HfZrO4 (space group Cmmm), +0.5% biaxial strain in the (100) plane
functional: PET-MAD-S 1.6 (machine-learned potential)
average volume per atom: 13 Å3/atom

rhombohedral Ga₅N₂Sb₃ (space group No. 160)
functional: PBEsol
average volume per atom: 21 Å3/atom

Sc2ZrZn (space group P4/mmm)
functional: BLYP
average DOS within approximately ±0.2 eV of the Fermi level: 1.131 states/eV per atom

trigonal GaAl₃As₃Sb (space group No. 156)
functional: MS2
harmonic mean of the directional hole effective masses: 0.276 m_0

tetragonal Nb₃Rh₂Pt (space group No. 123)
functional: PBEsol
lowest q = 0 optical phonon frequency ν_opt (minus sign if imaginary): 80.40 1/cm
e-ph resistivity at 300 K (I ∥ ab): 16.83 μΩ-cm
ρph(300 K) along c: 19.88 μΩ-cm
EPC constant λ: 0.728
electron mean free path (EMFP) at 300 K: 4.726 nm

Ga3B2P3Sb2 (space group R3m)
functional: r²SCAN
lowest q = 0 optical phonon frequency ν_opt (minus sign if imaginary): 42.63 1/cm

tetragonal Cs₂PdH₄ (space group No. 136)
functional: r²SCAN
average volume per atom: 25 Å3/atom

monoclinic hafnium dioxide (space group No. 14), +1% [001] uniaxial strain
functional: HSE06
theoretical band gap Eg: 5.7 eV
lab value: unstrained HfO2 (monoclinic, P21/c): band gap = 5.7 eV

tetragonal LaCu₂BiO₂Se₂ (space group No. 99)
functional: r²SCAN
electron effective mass m*: 0.19 m_0

tetragonal RhPdZnAl (space group No. 99)
functional: r²SCAN
average volume per atom: 14 Å3/atom

trigonal KPbIrH₆ (space group No. 156)
functional: LDA
harmonic mean of the directional hole effective masses: 1.370 m_0

monoclinic BeP (space group No. 12)
functional: r²SCAN
remark: doubtful
theoretical band gap Eg: 0.0 eV

orthorhombic W₂Mo₃ (space group No. 69)
functional: PBEsol
remark: doubtful: it relaxed to a cell whose proportions differ from the given one's by over 8%
average volume per atom: 15 Å3/atom

tetragonal BaTiN₂ (space group No. 129)
functional: LDA
remark: doubtful
electron effective mass m*: 0.20 m_0

orthorhombic titanium monoaluminide (space group No. 51)
functional: optB88-vdW
average DOS within approximately ±0.4 eV of the Fermi level: 0.966 states/eV per atom

trigonal PtNiSi (space group No. 156)
functional: PBEsol
ab-plane ρ × λ: 11.33 10⁻¹⁶ Ω m²
ρ0λ along c: 10.74 10⁻¹⁶ Ω m²
isotropic Poisson ratio (VRH): 0.355
speed of sound (longitudinal, polycrystalline): 4.763 km s⁻¹
transverse sound velocity vt of the polycrystalline aggregate: 2.260 km s⁻¹
Debye temperature from elastic constants: 320.4 K